Simulation summary

1. one Cs atom on a free-standing trigonal-prismatic (1H) WS$_2$ monolayer missing two adjacent S atoms from its upper face, adsorption from the upper side, 79 sheet atoms per supercell: r2SCAN+rVV10 energy of the highest occupied state referenced to the atom-side vacuum level -4.07 eV, lowest unoccupied molecular orbital (LUMO) energy with respect to the vacuum on the atom's side of the sheet -3.70 eV
2. zircon-type HfSiO$_4$, N–F complex (N$_{\mathrm{O}}$–F$_{\mathrm{O}}$), charge -1, spin 1/2, about Cs symmetry, nucleus: Si with 4 O at 1.64 to 1.68 Å and 1 Si at 2.64 Å, 2.64 Å from the atom with the most spin: hybrid DFT (HSE06) (remark: this charge is never the stable one) site spin magnetisation (Voronoi-cell integration) 0.138 electrons, s-orbital spin population in the atom's PAW sphere 0.005 electrons, site-projected net spin of p character (PAW sphere) 0.024 electrons, integrated d spin density inside the atomic PAW sphere 0.022 electrons
3. tetragonal Al$_3$Ti (space group I4/mmm, #139), free-standing (112) slab, 2.97 nm thick,, D0_22 structure, 13 atomic layers thick: DFT (r2SCAN) (remark: magnetic here, unlike the bulk, perhaps spuriously; functionals differ widely on its moments) max. site magnetic moment 0.54 Bohr magnetons, lowest site magnetic moment (largest moment taken as positive) -0.03 Bohr magnetons, net magnetic moment per 52-atom cell (sum of atomic moments) 1.00 Bohr magnetons
4. cubic RuTi (space group Pm$\bar{3}$m, #221), interstitial N, most stable position, N coordination: 2 Ru + 4 Ti: DFT (r2SCAN) (remark: rough, from a coarse k-mesh) trace of the relaxation volume tensor 8.7 Å³
5. H$_2$SO$_5$-induced Ge–Ge bond oxidation in a GeH(GeH$_3$)(OH)-GeH$_3$ cluster modeling elemental Ge under aqueous conditions, extra explicit H2O: 3, etchant: 1 M and preassociated, oxidation: multistep: LC-ωPBE-D3(BJ)/SMD//B3LYP-D4 (remark: this method missed its lab check; in ωB97M-V/SMD it lies below a neighboring minimum, so is no barrier from that side) G(TS2) − G(separated reactants) for H transfer at 25 °C 15.0 kJ/mol
6. C on O's site with added H near the interface of amorphous Al2O3 on amorphous InGaZnO4, 1.2 Å into the amorphous InGaZnO4 from interface 1: DFT (r2SCAN) (remark: one site in one model; includes a wider rearrangement of the stack; the passivant doesn't stay bonded at the defect; not checked against measurements) energy released on binding a free H atom, with the defect in charge state +2 both before and after 2.70 eV, energy released on binding a free H atom, with the defect in charge state +1 both before and after 2.83 eV
7. amorphous SiO$_2$ bearing 4.1 OH groups per square nanometer, Cl atom (bonded to Ta; Cl-Ta 2.33 Å; one of 4 alike) of intact adsorbed TaCl5, adsorbed at an areal density of 0.69/nm²: PBEsol ΔSCF on r2SCAN+rVV10 geometries (remark: not checked against measurements; one small patch, and a learned potential made the glass; the surface is metastable, as it has a lower form) Cl 2p3/2 BE shift from the 5-atom average of Cl bonded to Ta in gas-phase TaCl$_5$ -1.47 eV
8. amorphous Ga-Zn-O with Ga:Zn = 1:2, Ga atom (bonded to 4 O; 3.60 Å from the defect) (the higher in shift of 2 such) at an O vacancy holding one H (charge +1; as H on metal; the missing O was bonded to 1 Ga and 3 Zn; nearest metals Ga at 1.8 Å, Zn at 2.3 Å, Zn at 2.4 Å, Zn at 2.5 Å and Zn at 3.6 Å): DFT (r2SCAN) (remark: not checked against measurements; a learned potential made the glass; without the cell's charged background, about 0.2 eV higher per unit of positive charge; with the core hole its sign may differ) initial-state chemical shift of the Ga 1s binding energy from its mean in the defect-free film 0.36 eV, ΔE$_B$(Ga 1s, initial state) with respect to the same site in the defect-free cell -0.15 eV
9. aqueous complexation reaction [Sn(OH)$_6$]²⁻ + C$_6$H$_6$O$_2$ = [Sn(C$_6$H$_4$O$_2$)(OH)$_4$]²⁻ + 2 H$_2$O, ligand, in any protonation state: catecholate: LC-ωPBE-D3(BJ)/SMD//B3LYP-D4 with no outer waters (remark: not checked against measurements, and ωB97M-V/SMD's mean absolute error on binding constants is 9.3 log units) log K value for the reaction at 25 °C 11.6
10. an O vacancy near the interface of ZrO2/SiO2 on Si(001), 2.8 Å into the amorphous ZrO2 from interface 3, the second interface of SiO2 with ZrO2, at a site bonded to 4 Zr, Fermi level at the VBM of Si, against O2 molecules: hybrid DFT (HSE06) (remark: one site in one model; not checked against measurements) ΔE$_f$, charge state +1 5.63 eV, ΔE$_f$, charge state 0 6.01 eV
11. amorphous Ga-Zn-O with Ga:Zn = 1:5, O atom (neighbours Ga at 1.84 Å (which has 4 O), Zn at 1.88 Å (4 O), Zn at 1.91 Å (4 O)), non-defective cell, melt-quench realization 4: DFT (r2SCAN) (remark: not checked against measurements; a learned potential made the glass) initial-state chemical shift of the O 1s binding energy from its mean in the defect-free film -0.18 eV
12. wurtzite GaN (space group P63mc), P on N's site next to interstitial F, net spin 1 μB at charge 0 and 0 μB at charge -1: hybrid DFT (HSE06) (remark: one charge is never the lowest (negative U)) (0/−1) thermodynamic transition level above the valence band edge 1.21 eV, (0/−1) thermodynamic transition level below the conduction band edge 2.01 eV
13. unsupported (101) nanosheet comprising 8 cationic layers of orthorhombic Pca21-ZrO$_2$, polar axis c, 1 × (3 O replaced by 2 N) per face per 37 Å² cell, faces labeled by the as-cut polarization: r2SCAN+rVV10 (remark: not checked against measurements; the film left that phase as it relaxed, and what it became depends on the search) effective coordination number (ECoN) of cation layer 4 from the positive polar face 5.9, effective coordination number (ECoN) of cation layer 5 from the positive polar face 5.9
14. polar Pca2₁ HfO$_2$ with cation-site fractions of 6.25% Sc and 3.12% Mo, no applied stress, one quasirandom Hf$_{29}$Sc$_2$MoO$_{64}$ supercell, single-domain homogeneous reversal by way of the T phase (P4_2/nmc): DFT-PBEsol (remark: not checked against measurements) ferroelectric switching barrier 64.1 meV per formula unit, end-point energy difference of the switching path (final minus initial) at fixed dopant arrangement -1.7 meV per formula unit, ½ΔP on switching, c-axis component 54.2 μC/cm²
15. O-vacancy–2H complex near the interface of a GeO$_2$ overlayer on Ge(001), distance from interface 1 into the amorphous GeO$_2$: 0.4 Å: DFT (r2SCAN) (remark: one site in one model; not checked against measurements) binding energy (positive if bound) relative to 2 separate atoms of interstitial H 5.0 Å into the amorphous GeO2 (Fermi level at the VBM of Ge) 1.10 eV, binding energy (positive if bound) relative to 2 separate atoms of interstitial H 5.0 Å into the amorphous GeO2 (Fermi level at mid-gap of Ge) 1.37 eV, binding energy (positive if bound) relative to 2 separate atoms of interstitial H 5.0 Å into the amorphous GeO2 (Fermi level at the CBM of Ge) 1.29 eV
16. bulk InF3 (space group R-3c), etch reaction InF3(s) + 3 iPrOH(g) → In(OiPr)3(g) + 3 HF(g): ωB97M-V//r2SCAN+rVV10 (remark: only r2SCAN+rVV10 has a lab check's verdict) overall ΔE per removed atom 4.31 eV
17. reaction CuCl* + H* → Cu* + HCl* on Al-terminated θ-CuAl2(001) precovered with 19.2 H per nm², slab area 1.46 × 10⁻¹⁴ cm² per cell: optB88-vdW//rev-vdW-DF2 (remark: this method puts whole depositions too far uphill) reaction energy at infinite separation of the adsorbed species 1.46 eV
18. a C vacancy with added 3 H near the interface of SiO2 on the polar faces of 4H-SiC, 3.8 Å into the 4H-SiC from interface 1, the Si face, (0001), of 4H-SiC against SiO2: DFT (r2SCAN) (remark: one site in one model; not checked against measurements) binding energy against dissociation into 3 free H atoms (positive = bound), with charge +2 conserved 5.29 eV, binding energy against dissociation into 3 free H atoms (positive = bound), with charge +1 conserved 7.77 eV, binding energy against dissociation into 3 free H atoms (positive = bound), with charge 0 conserved 7.50 eV, binding energy against dissociation into 3 free H atoms (positive = bound), with charge -1 conserved 7.45 eV, binding energy (positive if bound) relative to 3 free H atoms (Fermi level at the VBM of 4H-SiC) 6.80 eV, binding energy (positive if bound) relative to 3 free H atoms (Fermi level at mid-gap of 4H-SiC) 7.77 eV
19. amorphous indium gallium zinc oxide with an atomic ratio of In:Ga:Zn = 1:1:2, In atom (bonded to 5 O at 2.07 to 2.19 Å), non-defective cell, melt-quench realization 8: HSE06 on r2SCAN geometries (remark: such values missed their lab check, which had only other elements; a learned potential made the glass) ¹¹⁵In NQCC (C_Q) -184 MHz
20. orthorhombic Si$_2$CN$_4$ (space group Aea2, #41), interstitial Pd: DFT (r2SCAN) Bader charge on Pd for defect charge state q = +2 0.80 e, Bader charge on Pd for defect charge state q = +1 0.57 e, Bader charge on Pd for defect charge state q = 0 0.21 e, Bader charge on Pd for defect charge state q = -1 0.32 e, Bader charge on Pd for defect charge state q = -2 0.32 e
21. silicon-doped, cation-deficient Al$_{0.75}$Sc$_{0.25}$N, hexagonal BN-like polymorph with planarity enforced, 6.25% dopant and 2.08% compensating vacancies on cation sites, on a wurtzite-phase (0001) template at -2% epitaxial strain, single quasirandom Al$_{32}$Sc$_{12}$Si$_3$N$_{48}$ supercell: DFT (r2SCAN) (remark: not checked against measurements) total energy difference with respect to the wurtzite-phase film 424.2 meV per formula unit
22. GaAs, Zr at the Ga position, charge 0, spin 1/2, about D2 symmetry, nucleus: Ga with 4 As at 2.44 to 2.46 Å, 4.06 Å from the atom with the most spin, mean of 4 alike: DD-PBE0 on HSE06 geometries site spin magnetisation (Voronoi-cell integration) 0.016 electrons
23. O vacancy near the interface between amorphous Al$_2$O$_3$ and bixbyite In$_2$O$_3$(001), Al$_2$O$_3$ on top, interface 2, 2.5 Å deep in bixbyite In$_2$O$_3$, In coordination 4: HISS (remark: one site in one model; the same calculation in HSE06 missed its lab check) effective correlation energy U (negative for negative-U behavior), charge state +1 0.03 eV
24. wurtzite AlN (space group P63mc), Mg on Al's site next to Ti on Al's site, charge +1, spin 1/2, about Cs symmetry, nucleus: N with 4 Al at 1.89 to 1.90 Å, 2.9 Å from the atom with the most spin, mean of 2 alike: PBEsol on HSE06 geometries isotropic hyperfine parameter A$_{iso}$ of ¹⁴N 1.47 MHz, axial part b of the ¹⁴N hyperfine interaction (A∥ = a$_{iso}$ + 2b) 3.08 MHz, ¹⁴N nuclear quadrupole coupling constant 0.38 MHz, site spin magnetisation (Voronoi-cell integration) 0.059 electrons
25. Al(CH$_3$)F adsorbed on the Al-terminated Ni$_2$Al$_3$(10$\bar{1}$1) surface: rev-vdW-DF2 Bader charge on the adsorbate (net) -0.48 e, work function shift on adsorption at 1 adsorbate per 1.21 nm² 0.21 eV, highest-frequency harmonic mode of the adsorbate 3019 1/cm
26. GaP, S–S complex (S$_{\mathrm{P}}$–S$_{\mathrm{P}}$), charge +1, spin 1/2, about C2v symmetry, nucleus: Ga with 2 P at 2.39 to 2.40 Å and 2 S at 2.53 Å, with the most spin: DD-PBE0 on HSE06 geometries (remark: this charge is never the stable one; the isotropic part lacks core polarization) isotropic hf interaction constant a of ⁶⁹Ga 3320 MHz, axial hyperfine coupling constant b of ⁶⁹Ga (with A∥ = a + 2b) 31.2 MHz
27. threefold-coordinated Si atom with one dangling bond and three C neighbours, near the interface between Al$_2$O$_3$ and 4H-SiC(0001), 0.9 Å into the 4H-SiC from interface 1, the Si face, (0001), of 4H-SiC against Al2O3, total charge -1, reaction: among the atoms of Si-H + H in a bond of the channel, a step that breaks C-H, Si-H, O-Al and Al-O and forms Si-C, Si-H, O-Al, Al-O, Al-H, Al-O, O-Al and Al-H: DFT (r2SCAN) (remark: one path at one site in one model; not checked against measurements) energy of the initial state relative to the neutral dangling bond alone, H2 in the gas and an electron at the conduction edge of 4H-SiC 1.63 eV, energy of the final state relative to the neutral dangling bond alone, H2 in the gas and an electron at the conduction edge of 4H-SiC -0.89 eV
28. amorphous indium gallium zinc oxide with an atomic ratio of In:Ga:Zn = 1:4:1, In atom (bonded to 5 O at 2.03 to 2.18 Å), non-defective cell, melt-quench realization 6: HSE06 on r2SCAN geometries (remark: such values missed their lab check, which had only other elements; a learned potential made the glass) ¹¹⁵In NQCC (C_Q) 139 MHz
29. amorphous In-Ga-O with In:Ga = 2:1, O atom (bonded to 3 In and 1 Ga at 1.90 to 2.36 Å), non-defective cell, melt-quench realization 3: HSE06 on r2SCAN geometries (remark: such values missed their lab check; a learned potential made the glass) ¹⁷O C_Q -1.34 MHz
30. Ga_Si defect near the interface of Si$_3$N$_4$ with the polar faces of GaN, 2.8 Å into the amorphous Si3N4 from interface 2, the N face, (000-1), of GaN against Si3N4, at a site bonded to 4 N, Fermi level at the VBM of GaN, against α-Ga and Si: DFT (r2SCAN) (remark: one site in one model; not checked against measurements) ΔE$_f$, charge state -1 3.62 eV
31. OH/H-terminated Ge(100)-(2×1) (one of each per dimer, all OH on the same side of the dimer row), Zr atom (in C9H17N2Zr; bonded to 2 N and 5 C, and to O of the surface) of the adsorbed product of the step O-H* + ZrCp(NMe2)3 → O-Zr(C5H5)(NMe2)2* + HNMe2, adsorbed at an areal density of 0.78/nm²: r2SCAN+rVV10 (remark: the product may have lower forms) length of the shortest zirconium–nitrogen bond 2.04 Å, Zr-N bond length (max) 2.11 Å, length of the shortest zirconium–carbon bond 2.50 Å, Zr-C bond length (max) 2.56 Å, adsorbate–substrate bond distance d(Zr–O) 1.96 Å, height above the topmost non-hydrogen atom of the adsorbate-free surface 1.9 Å
32. amorphous In-Ga-O with In:Ga = 1:2, Ga atom (bonded to 5 O; 3.67 Å from the defect) at an O vacancy holding one H (charge -1; as H on metal; the missing O was bonded to 1 In and 2 Ga; nearest metals Ga at 1.7 Å, Ga at 1.9 Å, In at 2.2 Å, In at 3.2 Å and Ga at 3.5 Å): HSE06 on r2SCAN geometries (remark: such values missed their lab check; a learned potential made the glass; the structure isn't a minimum in HSE06; metals trap two of the electrons, and in HSE06 such forms are almost never as stable as charge +1) C_Q(⁷¹Ga) -25.0 MHz